First-principles data

compound; case; theory; remark; migration barrier along [-1-11] [eV]; migration barrier perpendicular to [-1-11] [eV]
Si adatom on Si/W-terminated W5Si3-type W5Si3(101); unreconstructed; DFT (PBEsol); "the same calculation in r2SCAN missed its lab check on pure metals' adatoms; another, rearranged cut of this plane is lower; this ideal face wouldn't be stable in equilibrium"; 1.66; 1.78